Simulation summary

CsCl-type RhIn (Pm-3m, #221), Ta_Rh, 6.25% Ta | r²SCAN | D(E) averaged from about 0.4 eV below to about 0.4 eV above EF 0.510 states/eV per atom
MgAu5Bi (P4/mmm, #123), Au_Bi^{0}, 28-atom cell, from the pure elements | OFR2 (remark: doubtful: it includes the strain energy of another functional's geometry) | defect formation energy 0.54 eV